Relaxed structures from a DFT study of interstitial B at the coincidence interface of RuAl(110) with O-terminated α-quartz SiO2(0001)

They can include metastable forms and reference structures, such as a clean host or a free molecule. Learned potentials proposed many of the starting structures, and made any amorphous part.

A slab (Al66O72Ru66Si30, net moment 1.8 μB), relaxed in r2SCAN with the first 38 atoms held:
234
Lattice="0 8.4365 0 -14.9137 0 0 0 0 36.77" pbc="T T F"
Si -7.204 1.386 15.148
Si -12.244 1.448 15.185
Si -4.684 5.603 15.159
Si -9.737 5.685 15.162
Si -14.626 5.866 15.25
Si -2.287 1.564 15.309
O -5.94 1.934 15.997
O -3.353 5.96 16.013
O -13.342 0.714 16.137
O -10.944 1.733 16.104
O -10.786 4.905 16.141
O -5.75 5.009 16.231
O -13.321 6.007 16.181
O -8.534 6.11 16.173
O -8.107 0.61 16.287
O -1.005 1.626 16.315
O -3.445 1.168 16.419
O -0.766 5.387 16.441
Al -2.356 5.418 17.439
Al -5.171 1.172 17.478
Al -14.395 1.254 17.497
Ru -10.044 3.383 17.598
Ru -6.549 3.363 17.613
Al -11.093 0.989 17.743
Al -8.234 5.227 17.739
Al -11.251 5.661 17.727
Ru -9.485 7.542 17.656
Ru -12.856 7.611 17.681
Ru -3.693 7.573 17.708
Al -8.305 1.555 17.815
Ru -0.801 3.388 17.809
Al -14.129 5.356 17.78
Ru -6.838 7.683 17.772
Al -2.236 1.227 17.909
Ru -3.743 3.349 17.896
Al -5.337 5.646 17.859
Ru -0.823 7.485 17.901
Ru -12.723 3.238 17.984
O -13.851 2.84 6.516
O -3.942 2.791 6.52
O -1.364 6.987 6.505
O -8.907 2.723 6.585
O -11.407 6.953 6.598
O -6.42 6.983 6.592
O -14.807 1.984 7.495
O -4.863 2.014 7.595
O -12.312 6.101 7.627
O -2.321 6.216 7.553
O -9.784 1.906 7.666
O -7.322 6.193 7.674
Si -13.894 3.19 8.094
Si -8.885 3.177 8.137
Si -3.904 3.24 8.072
Si -6.387 7.439 8.143
Si -1.37 7.437 8.057
Si -11.424 7.353 8.165
O -2.024 0.366 8.548
O -9.603 4.502 8.65
O -4.53 4.609 8.583
O -12.161 0.23 8.692
O -7.048 0.356 8.651
O -14.597 4.505 8.656
O -2.671 2.876 9.044
O -12.681 2.799 9.082
O -7.621 2.885 9.101
O -10.179 7.028 9.142
O -5.14 7.108 9.113
O -0.157 7.075 9.058
Si -2.125 1.498 9.686
Si -14.579 5.693 9.74
Si -4.608 5.717 9.747
Si -12.166 1.428 9.768
Si -7.103 1.506 9.776
Si -9.632 5.645 9.784
O -10.678 1.66 10.345
O -13.098 5.897 10.349
O -5.651 1.749 10.45
O -0.686 1.807 10.356
O -8.163 5.87 10.414
O -3.165 5.988 10.425
O -3.145 0.978 10.831
O -8.156 1.051 10.916
O -5.643 5.191 10.875
O -13.168 1.051 10.991
O -10.643 5.184 10.967
O -0.664 5.327 10.961
Si -4.582 1.187 11.531
Si -9.64 1.251 11.515
Si -7.1 5.386 11.538
Si -14.644 1.338 11.578
Si -12.116 5.462 11.562
Si -2.139 5.508 11.582
O -5.074 8.215 12.142
O -0.335 0.001 12.245
O -7.547 3.987 12.211
O -2.606 4.081 12.176
O -10.073 8.299 12.212
O -12.646 4.135 12.306
O -9.653 2.456 12.591
O -12.094 6.667 12.633
O -4.419 2.253 12.739
O -14.618 2.487 12.718
O -7.029 6.534 12.672
O -2.112 6.602 12.782
Si -8.617 3.459 13.312
Si -3.534 3.455 13.336
Si -6.039 7.633 13.307
Si -11.106 7.739 13.321
Si -13.642 3.555 13.438
Si -1.216 7.783 13.425
O -6.902 0.408 13.913
O -11.974 0.524 13.894
O -4.506 4.581 13.928
O -9.375 4.741 13.912
O -14.522 4.74 14.098
O -2.16 0.431 14.164
O -7.92 2.687 14.529
O -5.181 6.995 14.503
O -10.32 7.054 14.541
O -12.828 2.853 14.633
O -2.597 2.951 14.567
O -0.221 7.22 14.565
Ru -12.733 1.353 19.648
Ru -6.719 1.249 19.701
Ru -3.725 5.443 19.715
Ru -9.724 5.491 19.736
Ru -0.831 5.542 19.743
Ru -0.733 1.233 19.795
Ru -9.741 1.26 19.775
Ru -3.823 1.292 19.784
Al -8.243 3.376 19.761
Al -5.325 3.401 19.85
Ru -12.699 5.441 19.759
Ru -6.782 5.498 19.777
Al -11.22 7.583 19.751
Al -5.239 7.584 19.803
Al -14.32 3.422 19.932
Al -11.106 3.402 19.913
Al -2.229 3.352 19.897
Al -14.138 7.593 19.855
Al -8.26 7.599 19.857
Al -2.347 7.637 19.881
Al -8.215 1.249 21.87
Al -14.184 1.266 21.913
Al -11.238 1.278 21.888
Al -5.289 1.276 21.913
Al -2.284 1.257 21.896
Ru -12.714 3.38 21.928
Ru -9.695 3.365 21.938
Ru -6.774 3.383 21.9
Ru -3.777 3.369 21.925
Al -14.218 5.49 21.892
Al -11.203 5.477 21.896
Al -8.259 5.503 21.898
Al -5.245 5.476 21.875
Al -2.292 5.492 21.915
Ru -12.691 7.591 21.893
Ru -9.748 7.602 21.907
Ru -6.74 7.588 21.921
Ru -3.792 7.595 21.925
Ru -0.78 7.593 21.912
Ru -0.798 3.373 21.978
Ru -12.715 1.245 24.022
Ru -9.723 1.279 24.013
Ru -6.762 1.267 24.018
Ru -3.771 1.263 24.015
Ru -0.787 1.263 24.013
Al -11.235 3.374 24.021
Al -8.217 3.377 24.041
Al -5.279 3.371 24.026
Ru -12.72 5.501 24.014
Ru -9.726 5.468 24.026
Ru -6.748 5.483 24.005
Ru -3.78 5.487 24.018
Ru -0.785 5.485 24.014
Al -14.215 7.592 24.013
Al -11.21 7.592 24.021
Al -8.264 7.59 24.027
Al -5.264 7.596 24.041
Al -2.267 7.591 24.026
Al -14.175 3.373 24.053
Al -2.3 3.375 24.053
Al -11.219 1.264 26.036
Al -11.23 5.484 26.036
Al -8.233 1.233 26.093
Al -14.224 1.296 26.088
Al -5.27 1.27 26.107
Al -2.269 1.259 26.107
Ru -3.798 3.375 26.138
Ru -0.783 3.374 26.143
Al -14.22 5.451 26.087
Al -8.223 5.516 26.089
Al -5.274 5.479 26.11
Al -2.27 5.489 26.107
Ru -6.76 7.594 26.14
Ru -3.746 7.592 26.131
Ru -12.623 3.372 26.243
Ru -9.683 3.376 26.246
Ru -6.82 3.374 26.198
Ru -12.769 7.594 26.239
Ru -9.824 7.591 26.24
Ru -0.714 7.592 26.191
Ru -9.779 1.194 28.142
Ru -12.672 1.337 28.138
Al -2.291 3.374 28.141
Ru -12.674 5.411 28.139
Ru -9.779 5.554 28.137
Al -5.248 7.593 28.137
Al -14.301 3.373 28.227
Al -5.288 3.375 28.186
Al -8.152 7.593 28.229
Al -2.249 7.591 28.175
Ru -0.781 1.248 28.269
Ru -6.756 1.282 28.272
Ru -3.769 1.264 28.281
Ru -6.758 5.468 28.273
Ru -3.769 5.484 28.284
Ru -0.779 5.499 28.268
Ru -14.061 7.593 28.445
Ru -10.963 3.377 28.485
Ru -8.388 3.373 28.451
Ru -11.487 7.59 28.475
Al -14.1 1.157 30.17
Al -5.267 1.199 30.152
Al -2.269 1.314 30.15
Al -8.351 1.366 30.173
Ru -12.766 3.372 30.211
Al -8.354 5.38 30.171
Al -2.264 5.427 30.151
Al -5.27 5.547 30.152
Al -14.1 5.589 30.17
Ru -9.69 7.592 30.212
Al -11.228 1.263 30.27
Al -11.228 5.484 30.27

A slab (Al66BO72Ru66Si30, net moment 1.5 μB), relaxed in r2SCAN with the first 38 atoms held:
235
Lattice="0 8.4365 0 -14.9137 0 0 0 0 36.77" pbc="T T F"
Si -7.204 1.386 15.148
Si -12.244 1.448 15.185
Si -4.684 5.603 15.159
Si -9.737 5.685 15.162
Si -14.626 5.866 15.25
Si -2.287 1.564 15.309
O -5.94 1.934 15.997
O -3.353 5.96 16.013
O -13.342 0.714 16.137
O -10.944 1.733 16.104
O -10.786 4.905 16.141
O -5.75 5.009 16.231
O -13.321 6.007 16.181
O -8.534 6.11 16.173
O -8.107 0.61 16.287
O -1.005 1.626 16.315
O -3.445 1.168 16.419
O -0.766 5.387 16.441
Al -2.356 5.418 17.439
Al -5.171 1.172 17.478
Al -14.395 1.254 17.497
Ru -10.044 3.383 17.598
Ru -6.549 3.363 17.613
Al -11.093 0.989 17.743
Al -8.234 5.227 17.739
Al -11.251 5.661 17.727
Ru -9.485 7.542 17.656
Ru -12.856 7.611 17.681
Ru -3.693 7.573 17.708
Al -8.305 1.555 17.815
Ru -0.801 3.388 17.809
Al -14.129 5.356 17.78
Ru -6.838 7.683 17.772
Al -2.236 1.227 17.909
Ru -3.743 3.349 17.896
Al -5.337 5.646 17.859
Ru -0.823 7.485 17.901
Ru -12.723 3.238 17.984
O -13.851 2.838 6.516
O -3.94 2.79 6.52
O -1.363 6.989 6.505
O -8.907 2.719 6.586
O -11.407 6.955 6.597
O -6.419 6.984 6.592
O -14.808 1.983 7.496
O -4.861 2.014 7.595
O -12.311 6.102 7.625
O -2.321 6.218 7.551
O -9.785 1.904 7.669
O -7.321 6.194 7.673
Si -13.894 3.189 8.094
Si -8.885 3.176 8.137
Si -3.903 3.24 8.072
Si -6.386 7.439 8.143
Si -1.37 7.437 8.057
Si -11.424 7.354 8.165
O -2.024 0.366 8.549
O -9.603 4.502 8.648
O -4.53 4.609 8.582
O -12.162 0.229 8.693
O -7.047 0.357 8.651
O -14.597 4.505 8.655
O -2.671 2.877 9.045
O -12.681 2.799 9.082
O -7.62 2.885 9.1
O -10.179 7.028 9.141
O -5.139 7.108 9.112
O -0.158 7.074 9.058
Si -2.125 1.498 9.686
Si -14.579 5.692 9.74
Si -4.608 5.717 9.746
Si -12.166 1.428 9.768
Si -7.102 1.506 9.776
Si -9.632 5.644 9.783
O -10.678 1.659 10.346
O -13.098 5.897 10.349
O -0.686 1.807 10.356
O -8.163 5.869 10.413
O -3.164 5.987 10.425
O -5.651 1.749 10.45
O -3.145 0.978 10.831
O -8.156 1.051 10.916
O -5.642 5.191 10.875
O -13.168 1.052 10.992
O -10.643 5.183 10.966
O -0.664 5.326 10.961
Si -4.581 1.187 11.531
Si -9.639 1.252 11.516
Si -7.1 5.387 11.538
Si -14.644 1.339 11.579
Si -12.116 5.462 11.561
Si -2.138 5.508 11.582
O -5.073 8.215 12.143
O -0.334 0.001 12.245
O -7.546 3.987 12.212
O -2.606 4.081 12.176
O -10.071 8.3 12.213
O -12.646 4.135 12.306
O -9.653 2.457 12.59
O -12.093 6.668 12.631
O -4.419 2.253 12.74
O -14.619 2.487 12.718
O -7.03 6.535 12.671
O -2.111 6.603 12.781
Si -8.616 3.459 13.312
Si -3.534 3.455 13.337
Si -6.039 7.633 13.307
Si -11.106 7.739 13.321
Si -13.642 3.555 13.438
Si -1.216 7.783 13.425
O -6.902 0.408 13.913
O -11.974 0.524 13.894
O -4.506 4.581 13.928
O -9.375 4.741 13.912
O -14.522 4.74 14.098
O -2.161 0.431 14.164
O -7.92 2.687 14.529
O -5.181 6.995 14.503
O -10.321 7.053 14.541
O -12.827 2.853 14.633
O -2.597 2.951 14.567
O -0.221 7.22 14.565
Ru -12.732 1.354 19.646
Ru -6.719 1.247 19.703
Ru -3.727 5.444 19.715
Ru -9.723 5.493 19.737
Ru -0.832 5.545 19.743
Ru -0.735 1.231 19.795
Ru -9.739 1.259 19.776
Ru -3.825 1.29 19.783
Al -8.243 3.376 19.759
Al -5.328 3.401 19.846
Ru -12.698 5.442 19.758
Ru -6.781 5.499 19.778
Al -11.22 7.583 19.754
Al -5.24 7.583 19.806
Al -14.321 3.423 19.927
Al -11.101 3.403 19.909
Al -2.232 3.352 19.893
Al -14.136 7.594 19.857
Al -8.259 7.599 19.861
Al -2.349 7.638 19.885
Al -8.212 1.248 21.877
Al -14.183 1.266 21.911
Al -11.237 1.277 21.887
Al -5.292 1.275 21.915
Al -2.289 1.258 21.896
Ru -12.709 3.38 21.915
Ru -9.691 3.366 21.936
Ru -6.778 3.383 21.898
Ru -3.785 3.369 21.916
Al -14.216 5.49 21.89
Al -11.202 5.478 21.894
Al -8.254 5.504 21.905
Al -5.249 5.476 21.878
Al -2.297 5.492 21.915
Ru -12.691 7.592 21.897
Ru -9.746 7.602 21.914
Ru -6.739 7.587 21.931
Ru -3.796 7.596 21.932
Ru -0.781 7.594 21.916
Ru -0.801 3.374 21.967
Ru -12.712 1.243 24.017
Ru -9.72 1.276 24.015
Ru -6.758 1.262 24.033
Ru -3.779 1.261 24.02
Ru -0.792 1.256 24.006
Al -14.164 3.373 24.015
Al -11.225 3.374 23.997
Al -8.212 3.378 24.043
Al -5.296 3.371 24.007
Al -2.315 3.375 24.019
Ru -12.717 5.503 24.01
Ru -9.724 5.472 24.028
Ru -6.744 5.488 24.021
Ru -3.787 5.489 24.024
Ru -0.789 5.492 24.008
Al -14.214 7.593 24.03
Al -11.212 7.592 24.034
Al -8.262 7.59 24.045
Al -2.278 7.591 24.041
Al -5.259 7.596 24.067
Al -11.217 1.26 26.04
Al -11.227 5.491 26.041
Al -8.238 1.235 26.102
Al -2.283 1.247 26.108
Al -14.221 1.288 26.075
Al -5.256 1.259 26.142
Ru -3.83 3.375 26.094
Ru -0.782 3.376 26.065
Al -14.216 5.461 26.076
Al -8.229 5.515 26.097
Al -5.26 5.491 26.145
Al -2.283 5.502 26.109
Ru -12.598 3.374 26.186
Ru -9.685 3.377 26.226
Ru -6.822 3.374 26.215
Ru -6.759 7.595 26.169
Ru -3.741 7.593 26.174
Ru -0.727 7.592 26.221
Ru -12.773 7.594 26.262
Ru -9.821 7.592 26.262
Al -14.225 3.373 28.046
Al -2.304 3.374 27.965
Ru -12.686 1.319 28.131
Ru -12.687 5.429 28.133
Ru -9.784 1.187 28.157
Al -5.256 3.375 28.185
Ru -9.782 5.564 28.152
Al -5.232 7.595 28.182
Ru -6.764 1.292 28.27
Ru -0.786 1.312 28.265
Ru -0.785 5.433 28.268
Ru -6.763 5.459 28.271
Al -8.15 7.594 28.268
Al -2.211 7.592 28.258
Ru -3.719 1.275 28.375
Ru -11.019 3.376 28.443
Ru -8.42 3.375 28.446
Ru -3.721 5.474 28.375
Ru -14.113 7.593 28.495
Ru -11.516 7.591 28.539
B -0.373 3.382 30.034
Al -14.133 1.154 30.167
Al -8.345 1.343 30.178
Al -5.301 1.253 30.158
Al -2.178 1.939 30.183
Ru -13.013 3.376 30.224
Al -2.184 4.809 30.184
Al -8.347 5.407 30.177
Al -5.301 5.499 30.158
Al -14.131 5.601 30.17
Ru -9.753 7.593 30.221
Al -11.26 1.399 30.253
Al -11.257 5.351 30.253

A slab (Al66BO72Ru66Si30, net moment 1.9 μB), relaxed in r2SCAN with the first 38 atoms held:
235
Lattice="0 8.4365 0 -14.9137 0 0 0 0 36.77" pbc="T T F"
Si -7.204 1.386 15.148
Si -12.244 1.448 15.185
Si -4.684 5.603 15.159
Si -9.737 5.685 15.162
Si -14.626 5.866 15.25
Si -2.287 1.564 15.309
O -5.94 1.934 15.997
O -3.353 5.96 16.013
O -13.342 0.714 16.137
O -10.944 1.733 16.104
O -10.786 4.905 16.141
O -5.75 5.009 16.231
O -13.321 6.007 16.181
O -8.534 6.11 16.173
O -8.107 0.61 16.287
O -1.005 1.626 16.315
O -3.445 1.168 16.419
O -0.766 5.387 16.441
Al -2.356 5.418 17.439
Al -5.171 1.172 17.478
Al -14.395 1.254 17.497
Ru -10.044 3.383 17.598
Ru -6.549 3.363 17.613
Al -11.093 0.989 17.743
Al -8.234 5.227 17.739
Al -11.251 5.661 17.727
Ru -9.485 7.542 17.656
Ru -12.856 7.611 17.681
Ru -3.693 7.573 17.708
Al -8.305 1.555 17.815
Ru -0.801 3.388 17.809
Al -14.129 5.356 17.78
Ru -6.838 7.683 17.772
Al -2.236 1.227 17.909
Ru -3.743 3.349 17.896
Al -5.337 5.646 17.859
Ru -0.823 7.485 17.901
Ru -12.723 3.238 17.984
O -13.852 2.837 6.517
O -3.941 2.789 6.521
O -1.364 6.989 6.505
O -8.908 2.72 6.586
O -11.407 6.955 6.597
O -6.419 6.984 6.592
O -14.808 1.983 7.497
O -4.862 2.013 7.596
O -12.311 6.102 7.625
O -2.321 6.217 7.552
O -9.785 1.904 7.668
O -7.321 6.194 7.672
Si -13.895 3.189 8.094
Si -8.886 3.176 8.137
Si -3.904 3.239 8.072
Si -6.387 7.439 8.143
Si -1.371 7.437 8.057
Si -11.425 7.354 8.165
O -2.025 0.365 8.55
O -9.603 4.503 8.648
O -4.53 4.609 8.582
O -12.162 0.229 8.694
O -7.048 0.356 8.652
O -14.597 4.505 8.655
O -2.671 2.876 9.045
O -12.682 2.799 9.083
O -7.621 2.884 9.1
O -10.179 7.028 9.141
O -5.139 7.108 9.113
O -0.158 7.074 9.058
Si -2.125 1.498 9.686
Si -14.579 5.692 9.74
Si -4.608 5.717 9.746
Si -12.166 1.428 9.769
Si -7.103 1.506 9.776
Si -9.632 5.644 9.783
O -10.679 1.66 10.346
O -13.098 5.896 10.349
O -0.686 1.807 10.356
O -8.163 5.87 10.413
O -3.164 5.987 10.425
O -5.652 1.749 10.45
O -3.145 0.978 10.832
O -8.156 1.051 10.916
O -5.642 5.191 10.875
O -13.168 1.052 10.992
O -10.643 5.183 10.966
O -0.664 5.326 10.961
Si -4.582 1.187 11.531
Si -9.639 1.252 11.516
Si -7.1 5.387 11.538
Si -14.645 1.339 11.579
Si -12.116 5.461 11.561
Si -2.138 5.508 11.582
O -5.074 8.215 12.142
O -0.335 0.001 12.245
O -7.547 3.987 12.211
O -2.606 4.08 12.176
O -10.072 8.299 12.213
O -12.646 4.135 12.306
O -9.653 2.457 12.591
O -12.094 6.668 12.632
O -4.42 2.253 12.74
O -14.619 2.487 12.719
O -7.03 6.534 12.672
O -2.111 6.602 12.781
Si -8.616 3.459 13.312
Si -3.534 3.455 13.337
Si -6.039 7.633 13.307
Si -11.106 7.739 13.321
Si -13.642 3.555 13.438
Si -1.216 7.783 13.425
O -6.903 0.408 13.913
O -11.974 0.524 13.895
O -4.506 4.581 13.928
O -9.375 4.741 13.912
O -14.522 4.74 14.098
O -2.161 0.431 14.164
O -7.92 2.687 14.529
O -5.181 6.995 14.503
O -10.321 7.053 14.541
O -12.827 2.853 14.633
O -2.597 2.951 14.567
O -0.221 7.22 14.566
Ru -12.732 1.356 19.649
Ru -6.719 1.252 19.702
Ru -3.724 5.447 19.715
Ru -9.723 5.494 19.736
Ru -0.831 5.545 19.743
Ru -0.733 1.236 19.796
Ru -9.74 1.263 19.776
Ru -3.821 1.295 19.787
Al -8.242 3.379 19.758
Al -5.324 3.405 19.849
Ru -12.699 5.444 19.759
Ru -6.78 5.502 19.777
Al -11.219 7.586 19.752
Al -5.237 7.588 19.803
Al -14.32 3.426 19.93
Al -11.103 3.406 19.912
Al -2.23 3.355 19.893
Al -14.138 7.597 19.853
Al -8.258 7.603 19.856
Al -2.349 7.642 19.877
Al -14.184 1.271 21.918
Al -11.24 1.282 21.892
Al -8.209 1.253 21.876
Al -5.288 1.28 21.915
Al -2.281 1.264 21.9
Ru -12.712 3.384 21.922
Ru -9.689 3.37 21.938
Ru -6.776 3.388 21.897
Ru -3.776 3.373 21.92
Al -14.215 5.495 21.894
Al -11.205 5.483 21.896
Al -8.251 5.51 21.9
Al -5.242 5.482 21.876
Al -2.296 5.495 21.915
Ru -12.693 7.597 21.889
Ru -9.744 7.608 21.905
Ru -6.735 7.593 21.92
Ru -3.786 7.602 21.926
Ru -0.786 7.597 21.908
Ru -0.798 3.379 21.974
Ru -12.716 1.245 24.032
Ru -9.725 1.293 24.015
Ru -6.751 1.277 24.029
Ru -3.768 1.269 24.018
Ru -0.786 1.269 24.021
Al -14.165 3.376 24.038
Al -11.24 3.381 24.011
Al -8.205 3.385 24.045
Al -5.282 3.379 24.007
Al -2.301 3.378 24.042
Ru -12.719 5.508 24.019
Ru -9.72 5.473 24.02
Ru -6.735 5.492 24.015
Ru -3.779 5.494 24.025
Ru -0.794 5.485 24.009
Al -14.238 7.594 23.996
Al -11.211 7.597 24.006
Al -8.247 7.601 24.013
Al -5.251 7.604 24.043
Al -2.266 7.597 24.037
Al -11.192 5.515 26.047
Al -14.224 1.297 26.126
Al -11.208 1.252 26.069
Al -8.236 1.255 26.1
Al -5.246 1.269 26.133
Al -2.269 1.258 26.125
Ru -3.824 3.385 26.109
Ru -0.767 3.373 26.114
Al -14.256 5.465 26.079
Al -8.218 5.529 26.089
Al -5.259 5.501 26.146
Al -2.268 5.504 26.125
Ru -6.735 7.609 26.134
Ru -3.737 7.599 26.149
Ru -12.613 3.384 26.24
Ru -9.693 3.394 26.228
Ru -6.805 3.388 26.22
Ru -12.812 7.598 26.175
Ru -9.773 7.608 26.166
Ru -0.739 7.607 26.206
Al -2.299 3.378 28.003
Ru -12.702 5.384 28.088
Ru -9.759 1.209 28.204
Ru -12.638 1.36 28.173
Al -14.322 3.354 28.216
Al -5.241 3.392 28.216
Ru -9.695 5.58 28.213
Al -8.192 7.632 28.154
Al -5.242 7.602 28.164
Ru -0.78 1.248 28.336
Ru -6.761 1.304 28.279
Ru -3.729 1.271 28.334
Ru -6.784 5.48 28.297
Ru -3.738 5.493 28.345
Ru -0.781 5.489 28.304
Ru -11.471 7.48 28.276
Al -2.232 7.59 28.263
Ru -8.383 3.372 28.381
Ru -10.976 3.416 28.457
Ru -14.025 7.614 28.543
B -12.379 8.202 29.915
Al -5.266 1.24 30.147
Al -8.238 0.935 30.22
Al -14.061 1.268 30.215
Al -2.234 1.978 30.237
Ru -12.843 3.53 30.23
Al -2.23 4.796 30.226
Al -5.29 5.547 30.152
Al -14.107 5.702 30.179
Al -11.18 1.6 30.346
Al -11.225 5.468 30.266
Al -8.249 5.989 30.259
Ru -10.041 7.71 30.347

A slab (Al66BO72Ru66Si30, net moment 1.9 μB), relaxed in r2SCAN with the first 38 atoms held:
235
Lattice="0 8.4365 0 -14.9137 0 0 0 0 36.77" pbc="T T F"
Si -7.204 1.386 15.148
Si -12.244 1.448 15.185
Si -4.684 5.603 15.159
Si -9.737 5.685 15.162
Si -14.626 5.866 15.25
Si -2.287 1.564 15.309
O -5.94 1.934 15.997
O -3.353 5.96 16.013
O -13.342 0.714 16.137
O -10.944 1.733 16.104
O -10.786 4.905 16.141
O -5.75 5.009 16.231
O -13.321 6.007 16.181
O -8.534 6.11 16.173
O -8.107 0.61 16.287
O -1.005 1.626 16.315
O -3.445 1.168 16.419
O -0.766 5.387 16.441
Al -2.356 5.418 17.439
Al -5.171 1.172 17.478
Al -14.395 1.254 17.497
Ru -10.044 3.383 17.598
Ru -6.549 3.363 17.613
Al -11.093 0.989 17.743
Al -8.234 5.227 17.739
Al -11.251 5.661 17.727
Ru -9.485 7.542 17.656
Ru -12.856 7.611 17.681
Ru -3.693 7.573 17.708
Al -8.305 1.555 17.815
Ru -0.801 3.388 17.809
Al -14.129 5.356 17.78
Ru -6.838 7.683 17.772
Al -2.236 1.227 17.909
Ru -3.743 3.349 17.896
Al -5.337 5.646 17.859
Ru -0.823 7.485 17.901
Ru -12.723 3.238 17.984
O -13.852 2.837 6.516
O -3.941 2.79 6.52
O -1.364 6.989 6.505
O -8.907 2.72 6.586
O -11.407 6.956 6.597
O -6.419 6.984 6.591
O -14.808 1.983 7.497
O -4.862 2.013 7.595
O -12.311 6.102 7.625
O -2.321 6.217 7.551
O -9.785 1.904 7.669
O -7.321 6.194 7.673
Si -13.894 3.189 8.094
Si -8.885 3.176 8.137
Si -3.904 3.239 8.072
Si -6.386 7.439 8.143
Si -1.371 7.437 8.057
Si -11.424 7.354 8.165
O -2.024 0.366 8.549
O -9.603 4.502 8.648
O -4.53 4.609 8.582
O -12.162 0.229 8.694
O -7.047 0.357 8.651
O -14.597 4.505 8.655
O -2.671 2.876 9.045
O -12.681 2.799 9.082
O -7.62 2.885 9.101
O -10.179 7.028 9.141
O -5.139 7.108 9.112
O -0.158 7.074 9.058
Si -2.125 1.498 9.686
Si -14.579 5.692 9.74
Si -4.608 5.717 9.746
Si -12.166 1.428 9.769
Si -7.103 1.506 9.776
Si -9.632 5.644 9.784
O -10.678 1.66 10.346
O -13.098 5.897 10.349
O -0.686 1.807 10.356
O -8.163 5.87 10.413
O -3.164 5.987 10.425
O -5.651 1.749 10.45
O -3.145 0.978 10.831
O -8.156 1.051 10.916
O -5.642 5.191 10.875
O -13.168 1.052 10.992
O -10.643 5.183 10.966
O -0.664 5.326 10.96
Si -4.582 1.187 11.531
Si -9.639 1.252 11.516
Si -7.1 5.387 11.538
Si -14.644 1.339 11.579
Si -12.116 5.462 11.561
Si -2.138 5.508 11.582
O -5.074 8.215 12.142
O -0.335 0.001 12.245
O -7.546 3.987 12.211
O -2.606 4.081 12.176
O -10.072 8.3 12.213
O -12.646 4.135 12.306
O -9.653 2.457 12.591
O -12.094 6.668 12.632
O -4.419 2.253 12.74
O -14.619 2.487 12.719
O -7.03 6.534 12.672
O -2.111 6.602 12.781
Si -8.616 3.459 13.312
Si -3.534 3.455 13.337
Si -6.039 7.633 13.307
Si -11.106 7.739 13.32
Si -13.642 3.555 13.438
Si -1.216 7.783 13.425
O -6.902 0.408 13.913
O -11.974 0.524 13.895
O -4.506 4.581 13.928
O -9.375 4.741 13.912
O -14.522 4.74 14.098
O -2.161 0.431 14.164
O -7.92 2.687 14.529
O -5.181 6.995 14.503
O -10.321 7.053 14.541
O -12.827 2.853 14.633
O -2.597 2.951 14.567
O -0.221 7.22 14.566
Ru -12.733 1.354 19.645
Ru -6.717 1.249 19.705
Ru -3.728 5.443 19.719
Ru -9.722 5.493 19.735
Ru -0.833 5.543 19.742
Al -11.221 7.583 19.75
Ru -0.736 1.233 19.795
Ru -9.738 1.258 19.774
Ru -3.825 1.292 19.787
Al -8.24 3.376 19.763
Ru -12.699 5.44 19.755
Ru -6.78 5.498 19.78
Al -5.238 7.584 19.807
Al -14.323 3.422 19.928
Al -11.099 3.402 19.909
Al -5.328 3.402 19.852
Al -2.235 3.352 19.892
Al -14.138 7.594 19.852
Al -8.255 7.599 19.857
Al -2.351 7.637 19.883
Al -8.206 1.249 21.873
Al -14.184 1.267 21.907
Al -11.238 1.278 21.883
Al -5.292 1.274 21.927
Al -2.29 1.258 21.899
Ru -12.71 3.38 21.913
Ru -9.687 3.365 21.938
Ru -6.773 3.383 21.912
Ru -3.784 3.369 21.923
Al -14.218 5.49 21.886
Al -11.203 5.476 21.892
Al -8.25 5.504 21.901
Al -5.249 5.478 21.888
Al -2.298 5.493 21.918
Ru -12.692 7.592 21.887
Ru -9.744 7.602 21.9
Ru -6.737 7.588 21.927
Ru -3.793 7.596 21.934
Ru -0.783 7.594 21.913
Ru -0.807 3.374 21.966
Ru -12.719 1.242 24.011
Ru -9.716 1.273 24.002
Ru -6.763 1.274 24.044
Ru -3.77 1.258 24.026
Ru -0.788 1.268 24.012
Al -14.176 3.373 24.01
Al -11.228 3.374 23.998
Al -5.265 3.371 24.036
Al -2.319 3.376 24.039
Ru -12.724 5.504 24.003
Ru -9.72 5.475 24.016
Ru -6.748 5.475 24.032
Ru -3.781 5.493 24.029
Ru -0.785 5.481 24.013
Al -14.224 7.592 24.009
Al -11.205 7.592 24.008
Al -8.254 7.59 24.03
Al -2.263 7.591 24.033
Al -8.227 3.378 24.061
Al -5.27 7.596 24.061
Al -11.203 1.247 26.008
Al -11.214 5.5 26.008
Al -14.224 1.283 26.098
Al -8.27 1.251 26.127
Al -5.256 1.26 26.131
Al -2.259 1.255 26.124
Ru -0.782 3.376 26.09
Al -14.219 5.466 26.098
Al -8.261 5.497 26.123
Al -5.261 5.489 26.135
Al -2.26 5.494 26.124
Ru -3.731 7.592 26.144
Ru -12.655 3.372 26.168
Ru -9.758 3.375 26.246
Ru -6.806 3.374 26.215
Ru -3.792 3.375 26.155
Ru -12.748 7.594 26.2
Ru -9.818 7.59 26.219
Ru -6.777 7.594 26.164
Ru -0.711 7.592 26.209
B -11.17 3.378 27.871
Ru -12.592 1.379 28.103
Al -14.307 3.374 28.145
Al -2.225 3.374 28.132
Ru -12.593 5.371 28.106
Ru -9.848 1.359 28.202
Al -5.263 3.374 28.203
Ru -9.848 5.389 28.197
Al -8.283 7.593 28.192
Al -5.229 7.592 28.154
Al -2.234 7.592 28.249
Ru -6.75 1.249 28.279
Ru -0.757 1.218 28.27
Ru -3.729 1.257 28.317
Ru -6.753 5.498 28.282
Ru -3.731 5.49 28.319
Ru -0.756 5.53 28.27
Ru -8.284 3.372 28.419
Ru -14.003 7.594 28.41
Ru -11.429 7.591 28.425
Ru -12.372 3.373 29.852
Al -5.247 1.224 30.149
Al -14.019 1.328 30.146
Al -14.019 5.419 30.146
Al -5.249 5.522 30.149
Al -8.331 1.39 30.178
Al -2.284 1.754 30.237
Al -2.285 4.992 30.237
Al -8.336 5.353 30.178
Al -11.211 1.078 30.318
Al -11.208 5.664 30.319
Ru -9.614 7.591 30.254
Ru -0.509 3.373 30.361
